{"compound": "Y7Cu16TaO32", "space_group": "C2", "method": "r2SCAN+U, under hydrostatic pressure", "bulk modulus under hydrostatic pressure [GPa]": 177}
{"compound": "strontium gold zirconium oxide (Sr16AuZr7O32)", "space_group": "P-1", "method": "r2SCAN, under hydrostatic pressure", "bulk modulus under hydrostatic pressure [GPa]": 121}
{"compound": "Cu3Ge2Nb2O12", "space_group": "Pn-3", "method": "r2SCAN+U, under hydrostatic pressure", "bulk modulus under hydrostatic pressure [GPa]": 237}
{"compound": "Li3Mg13Al13As4Se8S20", "space_group": "P-42m", "method": "r2SCAN, under hydrostatic pressure", "bulk modulus under hydrostatic pressure [GPa]": 51}
{"compound": "NaSr4GdYAl(BO3)6", "space_group": "P1", "method": "r2SCAN, under hydrostatic pressure", "bulk modulus under hydrostatic pressure [GPa]": 86}
{"compound": "chalcopyrite ZnSiN2", "method": "r2SCAN, under hydrostatic pressure", "bulk modulus under hydrostatic pressure [GPa]": 217}
{"compound": "OsIrSiP7", "space_group": "Pc", "method": "r2SCAN, under hydrostatic pressure", "bulk modulus under hydrostatic pressure [GPa]": 169}